Computed values

Formula	Theory	Remark	Ead, free-atom reference (negative for exothermic adsorption) [eV]
Pd adatom on single-layer 1T-PtS2	DFT (PBEsol)	the same calculation in r2SCAN+rVV10 missed its lab check on metal adatoms	-2.828
Ir adatom on single-layer 1T-PtSe2	r²SCAN+rVV10	this method missed its lab check on metal adatoms; the adatom is metastable, as it's lower once it enters or rearranges the surface	-3.834
Ga monomer on Ir(100)	r²SCAN+rVV10	this method missed its lab check on metal adatoms	-5.150
a single Pd adatom on Hf(0001)	DFT (PBEsol)	the same calculation in r2SCAN+rVV10 missed its lab check on metal adatoms	-5.579
adsorbed Cr monomer on the p(2×2) buckled-dimer phase of clean Si(100)	r²SCAN+rVV10	this method missed its lab check on metal adatoms; the adatom is metastable, as it's lower once it enters or rearranges the surface	-2.883
Mn/graphene (single adatom) at 1.5% biaxial tension	r²SCAN+rVV10	this method missed its lab check on metal adatoms	-0.529
Mg adatom on single-layer 1T-ZrS2	HSE06+D3(BJ)//r²SCAN+rVV10	the same calculation in r2SCAN+rVV10 missed its lab check on metal adatoms; the program warned about an electronic state; may depend on the cell and k-mesh	-1.764
isolated yttrium adatom on TiN(111) with NH groups filling all nitrogen sites of the next growth layer	RPBE	the same calculation in r2SCAN+rVV10 missed its lab check on metal adatoms; it has partly or wholly broken a bond of the surface; an idealized termination	-4.789
Zn monomer on W(211)	DFT (PBEsol)	the same calculation in r2SCAN+rVV10 missed its lab check on metal adatoms	-2.334
Y adatom on single-layer 1T-SnS2	rev-vdW-DF2	the same calculation in r2SCAN+rVV10 missed its lab check on metal adatoms	-6.236
a single N adatom on bare InP(110)	rev-vdW-DF2	not checked against measurements; a lower site may have been missed; the adatom is metastable, as it's lower once it enters or rearranges the surface	-3.322
lone W adatom on two epitaxial Nb monolayers strained to the in-plane lattice of the underlying Ta(110)	DFT (PBEsol)	the same calculation in r2SCAN+rVV10 missed its lab check on metal adatoms; the added element's arrangement is assumed	-6.743
isolated Rh adatom on siloxane-terminated α-quartz SiO2(0001)	HSE06+D3(BJ)//r²SCAN+rVV10	the same calculation in r2SCAN+rVV10 missed its lab check on metal adatoms; the adatom is metastable, as it's lower once it enters or rearranges the surface; functionals disagree on its spin	-0.394
individual bismuth atom on otherwise adsorbate-free NiSi(010) (Pnma indexing, smallest lattice constant b)	r²SCAN+rVV10	this method missed its lab check on metal adatoms; the thin slab distorts; the surface is metastable, as it has a lower form	-3.467
single Pd adatom on fully H-passivated 4H-SiC(0001), one H on every outermost Si atom	DFT (PBEsol)	the same calculation in r2SCAN+rVV10 missed its lab check on metal adatoms	-3.042
a single Co adatom on monolayer h-BN under 1.5% of biaxial tension	HSE06+D3(BJ)//r²SCAN+rVV10	the same calculation in r2SCAN+rVV10 missed its lab check on metal adatoms	-0.219
single Ir adatom on single-layer WSe2 with its in-plane lattice constant expanded by 3% in both directions	r²SCAN+rVV10	this method missed its lab check on metal adatoms	-2.762
single Co adatom on the Al(111) surface alloy with 25 at.% Bi in the outermost layer	r²SCAN+rVV10	this method missed its lab check on metal adatoms; the adatom is metastable, as it's lower once it enters or rearranges the surface; the adatom is partly embedded, or the surface buckles under it; the added element's arrangement is assumed	-4.063
a single W adatom on Cu(100) with a quarter monolayer of N	RPBE	the same calculation in r2SCAN+rVV10 missed its lab check on metal adatoms; the adatom is metastable, as it's lower once it enters or rearranges the surface; the added element's arrangement is assumed	-6.579
Al monomer on Re(0001)	r²SCAN+rVV10	this method missed its lab check on metal adatoms	-4.270
Fe monomer on Rh(111)	DFT (PBEsol)	the same calculation in r2SCAN+rVV10 missed its lab check on metal adatoms	-4.691
a single Pb adatom on Ni(111)	r²SCAN+rVV10	this method missed its lab check on metal adatoms	-4.134
Mg monomer on Ag(111)	RPBE	the same calculation in r2SCAN+rVV10 missed its lab check on metal adatoms	-0.894
a single Au adatom on Ti(0001) under 3% of biaxial compression	DFT (PBEsol)	the same calculation in r2SCAN+rVV10 missed its lab check on metal adatoms; the program warned about an electronic state; the clean slab's structure differs between functionals	-4.740